r²SCAN gives triclinic ClCuGdO$_6$Se$_2$ (P$\bar{1}$) a hole effective mass m$_h$* at 11° from [001] of 23 m₀.

r²SCAN + SOC predicts that monoclinic MnO$_8$Sn$_2$Sr$_2$ (C2/m) has an anisotropy constant K of 0.022 MJ/m³ and a MAE of 0.025 meV per magnetic atom.

r²SCAN predicts that tetragonal Ag$_4$As$_3$Ba$_2$Sb (P$\bar{4}$m2) has a 5p orbital population per Sb atom (occupied states) of 3.7, a normalized first moment of the occupied Sb 5p projected density of states about E$_F$ of -2.98 eV, a 4s orbital population per As atom (occupied states) of 1.8, a normalized first moment of the occupied As 4s projected density of states about E$_F$ of -10.62 eV, a 4p orbital population per As atom (occupied states) of 4.3 and a normalized first moment of the occupied As 4p projected density of states about E$_F$ of -2.50 eV.

r²SCAN gives triclinic LiO$_5$PTe (P$\bar{1}$) a conduction-band effective mass of 1.90 m₀.